Calculated properties

1. SnMgCu2Te4 [I-4], Mg vacancy: r2SCAN+rVV10 with HSE06 band edges (remark: further charges may be stable) unpaired electron number in the q = -1 state 1, unpaired electron number in the q = -2 state 0.00
2. KTlO2 [R-3m], K on Tl's site: r2SCAN with HSE06 band edges (remark: further charges may be stable) unpaired electron number in the q = -1 state 1, unpaired electron number in the q = -2 state 0.00
3. ZrAc2Cs2Se6 [C2/m], Cr on the Zr site: r2SCAN+rVV10 with HSE06 band edges unpaired electron number in the q = +2 state 2, unpaired electron number in the q = +1 state 3, unpaired electron number in the q = -1 state 3, unpaired electron number in the q = -2 state 4
4. Ba3SrSb2O9 [P-1], Si on Sb's site, site 2i at 0.36 0.69 0.16: r2SCAN with HSE06 band edges unpaired electron number in the q = +1 state 0.00, unpaired electron number in the q = 0 state 1, unpaired electron number in the q = -1 state 0.00
5. YRbS2 [R-3m], interstitial S: r2SCAN+rVV10 with HSE06 band edges unpaired electron number in the q = +2 state 0.00, unpaired electron number in the q = +1 state 1, unpaired electron number in the q = 0 state 0.00, unpaired electron number in the q = -2 state 0.00
6. delafossite CuRhO2 [R-3m], C on O's site: r2SCAN with HSE06 band edges (remark: further charges may be stable) unpaired electron number in the q = 0 state 0.00, unpaired electron number in the q = -1 state 1, unpaired electron number in the q = -2 state 0.00
7. cotunnite-type calcium fluoride, Ca vacancy: r2SCAN with HSE06 band edges unpaired electron number in the q = -1 state 1, unpaired electron number in the q = -2 state 0.00
8. TaLi5O5 [C2/m], interstitial Ta: r2SCAN with HSE06 band edges (remark: further charges may be stable) unpaired electron number in the q = +5 state 0.00, unpaired electron number in the q = +4 state 1, unpaired electron number in the q = +3 state 0.00, unpaired electron number in the q = +2 state 1